Simulation summary

DFT (r2SCAN) gives La3Rh4As4 in Pmmm an energy above the lowest-energy combination of other phases of 15 meV atom⁻¹ and an electronic density of states at the Fermi level N(EF) of 0.29 per eV per atom.
DFT (r2SCAN) predicts that Li2BeSiO4 in Pc has an energy above the lowest-energy combination of other phases of -36 meV atom⁻¹.
DFT (r2SCAN) gives AcMgSi in I4/mmm an energy above the lowest-energy combination of other phases of 28 meV atom⁻¹ and an electronic density of states at the Fermi level N(EF) of 0.27 per eV per atom.
DFT (r2SCAN) predicts that Na2AlH5 in C2/c has an energy above the lowest-energy combination of other phases of 23 meV atom⁻¹.
r²SCAN+rVV10 gives trigonal Au3InPb in P-3m1 an energy above the lowest-energy combination of other phases of 51 meV atom⁻¹ and an electronic density of states at the Fermi level N(EF) of 0.32 per eV per atom.
r²SCAN+rVV10 gives CsSrPd3Sb3 in C2/m an energy above the lowest-energy combination of other phases of 35 meV atom⁻¹ and an electronic density of states at the Fermi level N(EF) of 0.52 per eV per atom.
DFT (r2SCAN) predicts that Li2CaO2 in P-3m1 has an energy above the lowest-energy combination of other phases of 26 meV atom⁻¹.
DFT (r2SCAN) predicts that monoclinic Rb2BaHgF6 in P21 has an energy above the lowest-energy combination of other phases of 39 meV atom⁻¹.